Simulation summary

## Na5Cu3Au2O10 [C2/m]
r2SCAN+rVV10 results
calculated bandgap: 0.8 eV

## hexagonal BeBa3O3Te [P63/mmc, No. 194]
PBE results
calculated bandgap: 3.0 eV

## triclinic Re3Te2S2Cl [P-1, No. 2]
r2SCAN+rVV10 results
calculated bandgap: 1.0 eV

## tetragonal sodium lanthanum oxide [I41/amd, No. 141]
HSE06 results
calculated bandgap: 4.5 eV

## hexagonal cesium lead bromide [P63/mmc, No. 194]
HSEsol results
calculated bandgap: 3.4 eV

## tetragonal SnMgCs2Te4 [I-42m, No. 121]
r2SCAN+rVV10 results
calculated bandgap: 1.4 eV

## orthorhombic LaBrO4C [Amm2, No. 38]
GW (G0W0 from HSE06) results
calculated bandgap: 5.3 eV

## tetragonal Al4InFeHf [P4/mmm, No. 123]
r2SCAN results
calculated bandgap: 0.0 eV

## double perovskite TaPrBa2O6 [C2/m, No. 12]
HSE06 results
remark: 4f levels left out
calculated bandgap: 5.1 eV

## cubic GaBeNiMn [F-43m, No. 216]
r2SCAN results
calculated bandgap: 0.0 eV

## Mg2HgZnPo4 [I-4]
r2SCAN+rVV10 results
calculated bandgap: 0.5 eV

## monoclinic ZnLiBO3 [Cc, No. 9]
HSE06 results
calculated bandgap: 5.6 eV

## rhombohedral CdYAgTe3 [R3m, No. 160]
HSE06 results
calculated bandgap: 1.7 eV

## K2LiGaAs2 [Pmmn]
HSE06 results
calculated bandgap: 0.8 eV

## cubic NbSeI [F-43m, No. 216]
optB86b-vdW results
calculated bandgap: 0.1 eV

## monoclinic Th3O2Te3Cl2 [P21/m, No. 11]
r2SCAN+rVV10 results
calculated bandgap: 0.9 eV